Computed values

Compound; Space group; System; Method; Remark; Result
a shorted capacitor of wurtzite AlN (0001) between Pt(111) electrodes; -; 8 cation planes thick, fcc Pt strained to fit the film, abrupt single-domain model, with 1/3 N removed and 1/3 O added for each outermost cation at its top interface, polarized away from the top interface, planes counted from the interface that the polarization points away from; r²SCAN+rVV10; "not checked against measurements; an electrode reconstructed"; "layer-resolved density of states at EF for cation layer 7 0.0049 per eV per cation; layer-resolved density of states at EF for cation layer 8 0.010 per eV per cation"
the reaction Ru(CH2CHCHCH2)(CO)3* → Ru(CH2CHCHCH)(CO)3* + H* on Ru(0001) precovered with 7.5 NH per nm²; -; 1.59 nm² cell; RPBE//rev-vdW-DF2; "a ligand is bound by another atom than usual; the layer has a lower arrangement that the search missed; the reactant is unbound in this method, so this means little"; Ea from the adsorbed reactant 0.81 eV
amorphous oxide of In and Zn in the atomic ratio 1:2; -; "O atom (neighbours Zn at 2.05 Å (which has 5 O), In at 2.18 Å (5 O), In at 2.25 Å (6 O), In at 2.31 Å (5 O); 3.13 Å from the defect) at an O vacancy with one H 2.0 Å away (charge 0; as H on metal; the missing O was bonded to 2 In and 2 Zn; the metals nearest to the vacant site are Zn at 1.9 Å, In at 2.0 Å, In at 2.2 Å, Zn at 3.0 Å and Zn at 3.3 Å)"; LAK on r²SCAN geometries; "a learned potential made the glass; it may ionize in a larger cell; this form is never the stable one in HSE06"; "s-orbital spin population in the atom's PAW sphere 0.004 electrons; α minus β p-electron population in the atom's PAW sphere 0.042 electrons"
H-covered Si(001)-2×1, strained by +3.0% in its plane; -; neutral Te atom on Si's site, 2.51 nm² cell; rev-vdW-DF2//r²SCAN+rVV10; r2SCAN+rVV10 missed its lab check; "ΔE_seg (L9 → L6), <0 favourable 0.00 eV; ΔE_seg(9→1), site H lost to the gas phase as ½ H2, negative = favourable -1.39 eV"
organosilicate glass (SiCOH) with CH2 as a quarter of its bridges (modelled as Si32C16O48H32); -; reaction Si-C + HBr → Si-Br + H-C of one molecule with one Si-C bond, at one 1.87 Å bond picked for a low transition state, with the attacked Si bonded to 2 O and 2 C, and the leaving C to 2 H and 2 Si at angles of 109°, 110° and 111° to the bond; PBE0-D3(BJ) on r²SCAN+rVV10 geometries; "the glass is a bond-switching model; the highest of 2 saddles"; calculated Eg(Γ) at the transition state 4.55 eV
gaseous InCp3; -; name: tris(cyclopentadienyl)indium; binary-encounter-Bethe (BEB) theory on Hartree-Fock orbitals with an ωB97M-V threshold; not checked against measurements; "Maxwellian electron-impact ionization rate coefficient at Te = 2 eV 2e-15 m³/s; Maxwellian electron-impact ionization rate coefficient at Te = 3 eV 1.2e-14 m³/s; Maxwellian electron-impact ionization rate coefficient at Te = 5 eV 6.1e-14 m³/s; Maxwellian electron-impact ionization rate coefficient at Te = 10 eV 2.7e-13 m³/s"
ordered In0.25Al0.75As; P-43m; iron replacing aluminum, an ordered alloy; r²SCAN with HSE06 band edges; this method missed its lab check on levels; "ZPL energy for electron capture by the 0 charge state 1.09 eV; relaxation energy for electron capture in charge state 0 0.14 eV; average phonon energy ⟨ħω⟩ for electron trapping at a defect of charge 0 28 meV; Huang–Rhys factor (lower bound) for electron capture in the 0 charge state 5.1; classical electron capture barrier ΔEb (initial charge 0) 1.58 eV; photoluminescence linewidth at 300 K for recombination of a conduction-band electron with the defect in charge state 0 0.21 eV"
fully NH-covered TiN(111), with NH on the N sites that continue the bulk lattice; -; "N atom (in C7H13N2Ti; bonded to 2 C and Ti; accepting an H bond from N) of the adsorbed product of the step N-Ti(C5H5)(NMe2)2* + NH3 → N-Ti(C5H5)(NH2)(NMe2)* + HNMe2 (earlier: TiCp(NMe2)3 binds at N-H and loses NMe2 as HNMe2), coverage 1.08 per nm²"; RPBE ΔSCF on r²SCAN+rVV10 geometries; "not checked against measurements; an idealized termination; the product may have lower forms; the hole is probably overscreened in this small cell"; core-level N 1s binding-energy shift (relative to N bonded to 2 C and Ti in gaseous TiCp(NMe2)3, after adding the adsorbate-free surface's work function) -1.94 eV